Computed values

ordered Ga0.875Al0.125As in F-43m, Si_i defect, ordered alloy, chemical potentials referenced to the elemental phases by hybrid DFT (HSE06) (remark: a lower state may be missing; the guest may have taken a host atom's site; not checked against measurements) → E_f(q = +4, EF = E_VBM) 2.40 eV
InN (indium nitride), K_In defect, μ_K − μ_K(elemental) = -1.32 eV, μ_In − μ_In(elemental) = 0 eV by r²SCAN with HSE06 band edges (remark: an unsure finite-size correction; a lower state may be missing; not converged with the cell's size; not checked against measurements) → E_f(q = +4, EF = E_VBM) 4.74 eV, E_f(q = +3, EF = E_VBM) 4.64 eV
1T-hafnium disulfide, Ti_i defect, dopant-favourable growth limit, μ_Ti − μ_Ti(elemental) = -1.56 eV by r²SCAN+rVV10 with HSE06 band edges (remark: a lower state may be missing; not converged with the cell's size; the guest may have taken a host atom's site; not checked against measurements) → E_f(q = +4, EF = E_VBM) -4.28 eV
zinc-blende ZnS in F-43m, Ti_Zn defect, growth conditions chosen to minimise the dopant's formation energy, chemical potentials of -1.35 eV (Ti) and 0 eV (Zn) referenced to the elements by r²SCAN with HSE06 band edges (remark: not checked against measurements) → E_f(q = +2, EF = E_VBM) -1.54 eV, E_f(q = +1, EF = E_VBM) -0.59 eV, E_f(q = 0, EF = E_VBM) 1.35 eV, E_f(q = -1, EF = E_VBM) 5.38 eV, defect formation energy with EF halfway between the VBM and CBM 1.09 eV
ordered In0.25Al0.75P in P-43m, Pb_In defect, ordered alloy, under the most favorable growth conditions for the defect, Δμ_Pb = -0.04 eV and Δμ_In = -0.7 eV relative to the elemental phases by r²SCAN with HSE06 band edges (remark: not checked against measurements) → E_f(q = +1, EF = E_VBM) -0.43 eV, E_f(q = -1, EF = E_VBM) 3.54 eV, defect formation energy with EF halfway between the VBM and CBM 0.77 eV
ordered AlSb0.125As0.875 in F-43m, Mo_Al defect, ordered-alloy host, Wyckoff position 16e, coordinated by 3 As and 1 Sb (mean bond length 2.49 Å), growth limit most favourable to the defect, Δμ(Mo) = -0.16 eV, Δμ(Al) = -0.54 eV vs. the elemental phases by r²SCAN with HSE06 band edges (remark: not checked against measurements) → E_f(q = +3, EF = E_VBM) 2.34 eV, E_f(q = +1, EF = E_VBM) 1.62 eV, E_f(q = 0, EF = E_VBM) 2.75 eV, E_f(q = -1, EF = E_VBM) 4.72 eV, E_f(q = -2, EF = E_VBM) 6.52 eV, defect formation energy with EF halfway between the VBM and CBM 2.45 eV
Mg3CdTe4 in P-43m, B on Mg's site, an ordered alloy, in the growth that favours it most, with chemical potentials relative to the elements of 0 eV for B and -1.96 eV for Mg by r²SCAN+rVV10 with HSE06 band edges (remark: not checked against measurements) → E_f(q = +1, EF = E_VBM) 0.76 eV, E_f(q = -1, EF = E_VBM) 5.37 eV
ordered AlSb0.75As0.25 in P-43m, Ru_Al defect, ordered alloy, under the most favorable growth conditions for the defect, Δμ_Ru = -1.3 eV and Δμ_Al = -0.48 eV relative to the elemental phases by r²SCAN+rVV10 with HSE06 band edges (remark: the defect may not keep this charge in a larger cell; not checked against measurements) → E_f(q = +2, EF = E_VBM) 3.33 eV
α-MoO3 in Pnma, interstitial P, with the pure elements as reservoirs by hybrid DFT (HSE06) (remark: a lower state may be missing; not checked against measurements) → E_f(q = +3, EF = E_VBM) -10.06 eV, E_f(q = +2, EF = E_VBM) -8.23 eV, E_f(q = +1, EF = E_VBM) -5.66 eV, E_f(q = 0, EF = E_VBM) -2.81 eV
Zn2SnO4 in P4122, Co on Sn's site, in the growth that favours it most, with chemical potentials relative to the elements of -2 eV for Co and -3.41 eV for Sn by r²SCAN with HSE06 band edges (remark: not checked against measurements) → E_f(q = +1, EF = E_VBM) 0.23 eV, E_f(q = 0, EF = E_VBM) 1.19 eV, E_f(q = -1, EF = E_VBM) 3.17 eV, defect formation energy with EF halfway between the VBM and CBM 1.19 eV
YAG (YAG) in Ia-3d, Re_Y defect, growth conditions chosen to minimise the dopant's formation energy, chemical potentials of 0 eV (Re) and -6.38 eV (Y) referenced to the elements by r²SCAN with HSE06 band edges (remark: an unsure finite-size correction; not checked against measurements) → E_f(q = +4, EF = E_VBM) -4.49 eV, E_f(q = +3, EF = E_VBM) -4.43 eV, E_f(q = -3, EF = E_VBM) 20.87 eV
zinc-blende aluminum phosphide, Ca_Al defect, growth conditions chosen to minimise the dopant's formation energy, chemical potentials of -2.4 eV (Ca) and -1.25 eV (Al) referenced to the elements by r²SCAN with HSE06 band edges + a polaron self-interaction correction (remark: not checked against measurements) → E_f(q = 0, EF = E_VBM) 2.72 eV
Al$_7$BN$_8$ in Cm, Bi-for-Al substitution, ordered alloy, 4-fold N-coordinated 4b site, mean host bond length 1.88 Å, optimal growth conditions for incorporation on this site, μ(Bi) = 0 eV and μ(Al) = -2.23 eV with respect to the elements by r²SCAN with HSE06 band edges (remark: the host itself is unstable; the chemical potentials are unsure; not checked against measurements) → E_f(q = +2, EF = E_VBM) 1.24 eV, E_f(q = +1, EF = E_VBM) 2.86 eV, E_f(q = 0, EF = E_VBM) 4.97 eV, E_f(q = -1, EF = E_VBM) 9.47 eV, E_f(q = -2, EF = E_VBM) 14.20 eV, E_f(q = -3, EF = E_VBM) 19.70 eV
ferroelectric lithium tantalate, substitutional vanadium impurity at the Ta site, growth conditions chosen to minimise the dopant's formation energy, chemical potentials of -6.2 eV (V) and -8.15 eV (Ta) referenced to the elements by r²SCAN with HSE06 band edges (remark: the defect may not keep this charge in a larger cell; not checked against measurements) → E_f(q = -4, EF = E_VBM) 18.00 eV
ordered Mg0.5Zn0.5Se in P-4m2, N_Se defect, ordered alloy, under the most favorable growth conditions for the defect, Δμ_N = -1.03 eV and Δμ_Se = -1.66 eV relative to the elemental phases by r²SCAN+rVV10 with HSE06 band edges + a polaron self-interaction correction (remark: not checked against measurements) → E_f(q = 0, EF = E_VBM) 2.71 eV
ordered In0.5Al0.5P in P-4m2, Ta_i defect, chemical potentials referenced to the elemental phases by hybrid DFT (HSE06) (remark: a lower state may be missing; a hybrid suits this metal reservoir poorly; not checked against measurements) → E_f(q = -1, EF = E_VBM) 6.63 eV